According to PBEsol, B-steps, running along a close-packed direction with triangular microfacets, on the (111) surface of Ni (Fm-3m) (no reconstruction, monolayer-high, from the (221) vicinal surface with 7.1 Å wide terraces) has a decrease in step formation energy per step period upon structural relaxation of 52 meV, a number of missing neighbors within 2.94 Å per step period, in excess of those of the terraces of 2, a step-edge repeat length of 2.45 Å and a step height of 2.00 Å.